DFT results

Calculations on an O vacancy with added NH near the interface of amorphous HfO2 on amorphous SiO2 (1.2 Å into the amorphous HfO2 from interface 1) with HSE06 (remark: one site in one model; the passivant doesn't stay bonded at the defect) yield a net spin magnetic moment in charge state +3 of 1 μB and a Hirshfeld spin moment of the N atom carrying the most spin, charge state +3 of 0.64 μB.
With HSE06, we obtain for a vacancy of Mo beside O on Se's site in free-standing monolayer 2H-MoSe2 (remark: the spin is unsure; such sites, shapes and spins missed their lab check) a spin magnetic moment per supercell, charge state 0 of 0.0 μB.
With RPBE-D3(0) on r2SCAN+rVV10 geometries, we obtain for one Br atom on a suspended h-BN monolayer with a N-centred tetravacancy (the N and its three nearest neighbours removed) (as landed) (remark: bonds of the sheet break open) a total spin magnetic moment of 1 μB, a magnitude of the largest atomic moment opposing the main one, in its PAW sphere of 0.45 μB and a largest magnitude among the atomic moments, PAW sphere of 0.46 μB.
Calculations on interstitial H near the interface of amorphous SiO2 on β-Ga2O3(010) (1.6 Å into the amorphous SiO2 from interface 2, bonded to 1 O at charge +1, bonded to 1 Ga at charge -1) with HSE06 (remark: one site in one model) yield a net spin magnetic moment in charge state +1 of 0.00 μB, a d(H–O), shortest bond of the H atom, q = +1 of 1.034 Å and a net atomic charge on the H atom from IAO population analysis, charge state +1 of 0.40 e.
Calculations on an interface-adjacent H interstitial at the coherent In0.5Ga0.5As/InP(001) heterointerface (in In0.5Ga0.5As, 8.9 Å from interface 1, +1 charge state attached to 1 As, -1 charge state attached to 1 Ga) with HSE06 (remark: one site in one model) yield a net spin magnetic moment in charge state 0 of 1 μB, a d(H–As), shortest bond of the H atom, q = 0 of 1.696 Å, a net atomic charge on the H atom from IAO population analysis, charge state 0 of -0.06 e and a Hirshfeld spin moment of the As atom carrying the most spin, charge state 0 of 0.29 μB.
With HSE06, we obtain for Si substituting for C close to the interface between SiO2 and 4H-SiC(11-20) (at a depth of 0.5 Å in the 4H-SiC from interface 1, site bound to 4 Si) (remark: one site in one model) a net spin magnetic moment in charge state 0 of 0.00 μB, a Si–Si bond length, the shortest bond of the Si atom, in charge state 0 of 2.176 Å and a net atomic charge on the Si atom from IAO population analysis, charge state 0 of -0.37 e.
With HSE06, we obtain for the V_O + 2H defect close to the Si4O5N2/Si(001) interface (4.7 Å into the a-Si4O5N2 from interface 1) (remark: one site in one model; its depth differs with its charge) a net spin magnetic moment in charge state 0 of 0.00 μB.
Calculations on interstitial H near the interface of pseudomorphic Ge on Si(001) (7.3 Å into the Ge from interface 1, bonded to 2 Ge at charge +1, bonded to 1 Ge at charge -1) with HSE06 (remark: one site in one model) yield a net spin magnetic moment in charge state -1 of 0.00 μB, a d(H–Ge), shortest bond of the H atom, q = -1 of 1.693 Å and a net atomic charge on the H atom from IAO population analysis, charge state -1 of -0.19 e.